Compound; Symmetry; Case; expt.; Theory; Remark; Result
Cs2KGaF6; Fm-3m; -; -; r2SCAN meta-GGA; -; me* 0.48 m0
rhombohedral GeLi5; R32; -; -; optB88-vdW; -; density of electronic states g(E) within roughly 0.2 eV on either side of the Fermi level 0.342 states/eV per atom
monoclinic GaInK2Te4; C2; -; -; PET-MAD-S 1.6 (machine-learned potential); -; "G_Hill 9.12 GPa; Young's modulus E in the Hill approximation 23.40 GPa; max. Γ phonon freq. (computed cell) 211.9 1/cm; Poisson's ratio νH in the Hill approximation 0.283; isotropic aggregate VP 2.686 km s⁻¹; isotropic aggregate VS 1.477 km s⁻¹"
Rh8Al5Ga3; R3; -; -; PET-OMAD-S+D3(BJ) (machine-learned potential); -; wavenumber of the lowest-lying optical phonon at the Brillouin zone centre (negative if imaginary) 111.8 1/cm
orthorhombic Bi2CoFeO8; Cmmm; -; -; TM; -; "density of electronic states g(E) within roughly 0.4 eV on either side of the Fermi level 0.220 states/eV per atom; spin polarization ratio near the Fermi energy -18.55 %; largest on-site spin moment 2.022 μB"
hexagonal CV; P63/mmc; initially wurtzite; -; r2SCAN meta-GGA; -; "density of electronic states g(E) within roughly 0.2 eV on either side of the Fermi level 0.652 states/eV per atom; mean Fermi velocity ⟨vF⟩ 3.761 10⁵ m/s"
CdHgZn2Te2Se2; P1; on the lattice of MgHgZn2Te2Se2; -; DD-RSH-CAM; -; theoretical min. direct gap 1.556 eV
Ti3Se5; C2/c; +1.2% uniaxial strain along [010]; -; PET-OMat-S (machine-learned potential); -; average volume per atom 21.2 A^3/atom
tetragonal NbS4Y; I41/a; -; -; evGW0@r2SCAN; -; theoretical min. direct gap 2.059 eV
In2S3; R-3m; -; In2S3 (β, I41/amd): smallest direct gap 2.0 eV (300 K, optical); HSE06+D3(BJ); -; theoretical min. direct gap 1.871 eV
cubic Pb7S8Sn; Fm-3m; -; -; AM05; -; average volume per atom 25.7 A^3/atom
rhombohedral Mo2Ti3; R-3m; -; -; DFT (PBEsol); -; average volume per atom 15.7 A^3/atom
monoclinic C7F5N; Pc; -; -; HSE06+D3; -; "cell length a 3.801 Å; b lattice parameter 6.510 Å; c-axis length 13.99 Å; ρ 1.859 g/cm³; average nearest-neighbor distance ⟨dNN⟩ 1.303 Å; interaxial angle β in the conventional cell 94.56 deg"
tetragonal HfInPd2; P4/mmm; -; -; DFT-LDA; -; average volume per atom 17.2 A^3/atom
cubic CoIrMgSn; F-43m; (110) plane strained biaxially by +3%, remaining dimensions unchanged; -; revTPSS; -; theoretical band gap Eg 0.00 eV
Se2SnZn; -; sheet, both in-plane lattice constants changed by +3.6%; -; r2SCAN meta-GGA; doubtful; ionization potential 5.69 eV